We ran r2SCAN with HSE06 band edges on an Al<sub>Si</sub> center in 10H-silicon carbide (P3m1, trigonal) (Wyck. 1b, frac. coords. 1/3 2/3 0.1) (remark: further charges may be stable) and found that its (0/-1) level relative to the valence band maximum is 0.51 eV and its (0/-1) level's depth below the conduction band minimum is 2.39 eV. Experimentally, SiC (6H, P63mc) has a defect level above the valence band of 249 meV (for Al, acceptor, cubic site c1). Experimentally, SiC (phase not stated) has a defect level above the valence band of 0.25 eV (for Al, acceptor).

We ran HSE06 hybrid DFT on a N<sub>O</sub> center in Ge<sub>3</sub>O<sub>4</sub> (P4<sub>2</sub>/mbc, tetragonal) (Wyck. 8h, x/a = 0.1, y/b = 0.62, z/c = 0) (remark: further charges may be stable) and found that its (0/-1) level relative to the valence band maximum is 0.59 eV and its (0/-1) level's depth below the conduction band minimum is 2.59 eV.

When a v<sub>La</sub> center in orthorhombic lanthanum disulfide is calculated with HSE06 hybrid DFT (remark: further charges may be stable), the (0/-2) level relative to the valence band maximum is 0.25 eV, the (0/-2) level's depth below the conduction band minimum is 1.06 eV, the (-2/-3) level relative to the valence band maximum is 0.63 eV and the (-2/-3) level's depth below the conduction band minimum is 0.67 eV.

We ran DD-RSH-CAM on S vacancy in YPS4 (I41/acd) (site 32g at 0.09 0.11 0.0) (remark: further charges may be stable) and found that its (+2/+1) level relative to the valence band maximum is 1.04 eV, its (+2/+1) level's depth below the conduction band minimum is 2.71 eV, its (+1/0) level relative to the valence band maximum is 1.39 eV and its (+1/0) level's depth below the conduction band minimum is 2.36 eV.

When P on N's site next to interstitial N in wurtzite GaN (P63mc) is calculated with r2SCAN meta-GGA (remark: P_N–N_i(+3) has rearranged away from the named sites), the (+3/+1) level relative to the valence band maximum is 0.97 eV.

We ran HSE06 hybrid DFT on a Si<sub>S</sub> center in Ac<sub>3</sub>Si<sub>2</sub>S<sub>8</sub>I (C2/c, monoclinic) (8f site, fractional coordinates 0.22, 0.43, 0.41) (remark: further charges may be stable) and found that its (+4/+2) level relative to the valence band maximum is 1.14 eV, its (+4/+2) level's depth below the conduction band minimum is 2.86 eV, its (+2/+1) level relative to the valence band maximum is 1.40 eV, its (+2/+1) level's depth below the conduction band minimum is 2.60 eV, its (+1/0) level relative to the valence band maximum is 1.51 eV and its (+1/0) level's depth below the conduction band minimum is 2.50 eV.

We ran r2SCAN with HSE06 band edges on an O<sub>As</sub> center in α-BaZn<sub>2</sub>As<sub>2</sub> (Wyckoff 4c, x = 0.35, y = 0.25, z = 0.04) and found that its (+1/-1) level relative to the valence band maximum is 0.54 eV and its (+1/-1) level's depth below the conduction band minimum is 0.24 eV.

We ran HSE06 hybrid DFT on a Li<sub>Hg</sub> center in ordered Hg<sub>0.25</sub>Cd<sub>0.75</sub>Se (Pmn2<sub>1</sub>, orthorhombic) and found that its (0/-1) level relative to the valence band maximum is 0.05 eV and its (0/-1) level's depth below the conduction band minimum is 1.09 eV.